Simulation summary

## rhombohedral CdHgSeTe (R3m), (11-20) facet, slab thickness = 8.9 Å
RPBE results
electron affinity: 4.04 eV

## Ge2N2O, thin film exposing the (110) face, approximately 9 Å thick, with As on the outermost N sites
DFT-PBE results
electron affinity: 4.95 eV

## 3R-MoS2, isolated sheet, 2 ML
r²SCAN+rVV10 results
remark: doubtful
electron affinity: 4.24 eV
experimental value: MoS2 (P63/mmc): electron affinity 4 eV

## tetragonal CaHfO2Te (I4mm), (100) facet, slab thickness = 7.6 Å
DFT-PBEsol results
electron affinity: 1.99 eV